DFT results

formula  symmetry  system  method  remark  average electron effective mass [m0]
Au2HgSiS3Se  Cm, #8  on the lattice of Ag2HgSiS3Se  PBEsol  doubtful  0.31
C6H8O4  P1, #1  at 4 GPa  PBEsol+D3(BJ)  doubtful: the cell's symmetry or starting geometry may have kept it from a lower structure  2.46
CH2Br2  C2/c, #15  -  rVV10  -  0.70
Ba4Sn2SO7  C2/m  -  PBEsol  -  0.44
Cd4HfSiO8  P2/m, #10  -  mBJ  -  0.34
K2PtBr6  P4/mnc  +2.25% biaxial strain in the (001) plane, other dimensions held  PBEsol  doubtful  0.65
BaSrPb2Zn2N4  Amm2  -  PBEsol  doubtful: the gap is so narrow that the bands may be inverted  0.20
HfSnPtSe6  R3, #146  -  rev-vdW-DF2  -  1.25
Al7N2P2As3  Cm  -  r2SCAN  doubtful  0.32
C5FeO5  C2/c, #15  -  rVV10  -  4.64
Ba3RhC3N3  P63/m, #176  -  mBEEF  -  0.74
WSBr4  P-1  on the lattice of WSCl4  rev-vdW-DF2  doubtful  1.76
RbNbCl6  C2/m  -  PBEsol  doubtful: it relaxed to a cell whose proportions differ from the given one's by over 8%  1.60
Cd2Al3GaSe8  C2, #5  -  mBEEF  -  0.22
Cs2HfBr5I  I4mm, #107  -2% biaxial strain in the (110) plane  r2SCAN  doubtful  1.52
CaF2  Fm-3m  +1% uniaxial strain along [111], other dimensions held  mBJ  -  3.34
Cs2TeCl4Br2  I4/mmm, #139  -  LAK  -  0.53
W2MoS5Te  P3m1, #156  -  vdW-DF2  -  0.45
C22H12S2  P21, #4  at 2 GPa  r²SCAN+D3(BJ)  doubtful  1.74
Zn3Al3Si2TaO14  P321  -  r2SCAN  -  0.47
C8H10N2O6  P1  +2.4% uniaxial strain along [100], other dimensions held  rVV10  -  4.92
C5H4P2O3Se2  P-1, #2  -  optB88-vdW  doubtful  2.77
Al3PAs2  I-4m2  -  LAK  doubtful  0.35
tetragonal SrSnO3  I4/mcm, #140  -1.5% biaxial strain in the (001) plane  r2SCAN  -  0.31